Calculated properties

compound; symmetry; functional; remark; result
tetragonal thorium gold silicide ThAu2Si2; I4/mmm; DFT-r2SCAN; -; "density 11.83 g/cm³; energy above competing phases 2 meV/atom; cohesive energy 4.98 eV/atom; states at Fermi level 0.30 per eV per atom"
cubic LiSbSe2; Fd-3m; G0W0 from r²SCAN (with r²SCAN's spin-orbit coupling added); -; "theoretical least direct gap by G0W0 with spin-orbit coupling 1.78 eV; theoretical excess of the least direct gap over the band gap by G0W0 with spin-orbit coupling 0.19 eV"
rhombohedral thallium lutetium sulfide TlLuS2; R-3m; DFT-HSE06; -; theoretical band gap 1.75 eV
orthorhombic tantalum nickel telluride TaNiTe5; Cmcm; r²SCAN+rVV10; -; volume 26.7 Å³/atom
orthorhombic molybdenum palladium copper hydride MoPd3Cu2H; Pmm2; DFT-r2SCAN; -; "largest atomic moment 0.31 μB; magnetisation 0.00 T; size of the spin polarisation at Fermi level 0.0 %; lead of parallel spins over the best other order -5.3 meV per magnetic atom"
PoO2; Fm-3m; DFT-HSE06; -; net moment 0.00 μB/atom
rhombohedral Se2Te; R-3m; optB86b-vdW; -; volume 27.9 Å³/atom
orthorhombic magnesium tungsten boride MgWB4; Immm; DFT-r2SCAN; -; energy of formation -0.29 eV/atom
hexagonal calcium molybdenum boride CaMoB4; P6/mmm; DFT-r2SCAN; -; volume 10.0 Å³/atom
Li4Cu2AlSn; P-4m2; DFT-r2SCAN; -; net moment 0.00 μB/atom
rhombohedral B2HfK2O6; R-3m; DFT-HSE06; -; theoretical band gap 5.84 eV
cubic intermetallic CaPd6Pb; Fm-3m; DFT-PBEsol; -; phonon-limited resistivity at 300 K 25.1 μΩ cm
TiTc; Pm-3m; PBEsol with the coupling to phonons; -; Sommerfeld coefficient γ 5.20 mJ/(mol K²)
monoclinic La2O12S3; C2/c; DFT-r2SCAN; without LO-TO splitting; top optical phonon 1277 cm-1
orthorhombic bismuth bromide BiBr; Cmcm; r²SCAN+rVV10; -; "density 6.80 g/cm³; cohesive energy 2.47 eV/atom; states at Fermi level 0.042 per eV per atom"
orthorhombic BrCl2Cs; Pnma; DFT-HSE06; -; theoretical least direct gap 3.94 eV